{"formula": "Na2MgF4", "sg": "#139", "xc": "r²SCAN0", "magnetic moment [μ_B/atom]": 0.00}
{"formula": "NaBaGaH6", "sg": "F-43m", "xc": "r2SCAN meta-GGA", "heat of formation [eV atom⁻¹]": -0.27}